First-principles data

bismuth sesquioxide (Bi2O3) (#167) (non-spin-polarized) was studied in DFT-r2SCAN, where its formation energy from the elements equals -1.24 eV per atom. Experiment gives Bi2O3 (monoclinic, P21/c) a formation enthalpy of -574 kJ/mol (298 K).
Within DFT-r2SCAN, α-SrCr2O4 is found to have a formation energy from the elements of -2.68 eV per atom.
Within DFT-r2SCAN, Th3UO8 (R-3m) is found to have a formation energy from the elements of -4.06 eV per atom.
Within DFT-r2SCAN, Tl3CuF6 (#12) is found to have a formation energy from the elements of -1.89 eV per atom.
Within DFT-r2SCAN, Cu2Te3 (Immm) is found to have a formation energy from the elements of 0.07 eV per atom.
Ta7GeTe2 (Pmma) was studied in DFT-PBE, where its formation energy from the elements equals -0.08 eV per atom.
Within DFT-r2SCAN, PbSnO3 (P6322) is found to have a formation energy from the elements of -1.62 eV per atom.
Within DFT-r2SCAN, Ni7Rh4H4 (#139) is found to have a formation energy from the elements of 0.03 eV per atom.
Within r2SCAN+U+rVV10, Cs2PbCrCl6 (#15) is found to have a formation energy from the elements of -1.77 eV per atom.
KCoO2 (#122) was studied in PBE+U, where its formation energy from the elements equals -1.40 eV per atom.
Within DFT-r2SCAN, Na3V5O12 (#15) is found to have a formation energy from the elements of -2.54 eV per atom.
Within r2SCAN+rVV10, TiTa2C2 (#166) is found to have a formation energy from the elements of -0.88 eV per atom.
Nb3C2N (#193) was studied in DFT-r2SCAN, where its formation energy from the elements equals -0.81 eV per atom.
U9B2N9 (P3m1) was studied in DFT-r2SCAN, where its formation energy from the elements equals -1.30 eV per atom.
ScOs2Ga5 (I4/mmm) was studied in DFT-r2SCAN, where its formation energy from the elements equals -0.24 eV per atom.
Within DFT-r2SCAN, LuAlF6 (Cmmm) is found to have a formation energy from the elements of -4.05 eV per atom.